Simulation summary

r2SCAN+rVV10 run on Sr2HfCl8 (#12) finished: ΔH_f = -2.54 eV atom⁻¹
r2SCAN run on Sr2Pt6AlB (#166) finished: ΔH_f = -0.83 eV atom⁻¹
r2SCAN run on Ca2MgZn3Si4 (P-4m2) finished: ΔH_f = -0.30 eV atom⁻¹
r2SCAN+rVV10 run on Ag6TcBr12 (R-3) finished: ΔH_f = -0.42 eV atom⁻¹
r2SCAN run on Ti4CAs2N (P-3m1) finished: ΔH_f = -1.22 eV atom⁻¹
r2SCAN run on ScNiSi2 (#63) finished: ΔH_f = -0.77 eV atom⁻¹
r2SCAN run on Sc2Ni3Si4 (Cmce) finished: ΔH_f = -0.77 eV atom⁻¹
r2SCAN run on Er3CoSi3 (#12) finished: ΔH_f = -0.83 eV atom⁻¹